low-density amorphous structure of InGaZnO$_4$ at 5.53 grams per cubic centimetre, O atom (bonded to 2 In, 1 Ga and 1 Zn; 3.73 Å from the defect) at interstitial H (charge -1; as a hydroxyl; nearest metals In at 2.5 Å, Ga at 2.6 Å, In at 2.8 Å, In at 2.8 Å and Zn at 2.9 Å) by r2SCAN (remark: not checked against measurements; a learned potential made the glass; it may ionize in a larger cell; metals trap two of the electrons, and in HSE06 such forms are almost never as stable as charge +1; without the cell's charged background, about 0.2 eV higher per unit of positive charge; with the core hole its sign may differ) → initial-state ΔBE(O 1s) vs. the O mean in the defect-free film 0.40 eV, initial-state O 1s core-level shift (CLS) from the same atom's binding energy in the pristine structure -0.07 eV
Σ13 (52-70)[0001] symmetric tilt grain boundary in hcp Ru by PBEsol + Landauer transport (remark: the same calculation in r2SCAN missed its lab check) → areal resistance 0.704 fΩ m², R̄ 50.6 %, Landauer conductance per unit area 0.7181 ×10¹⁵ S/m²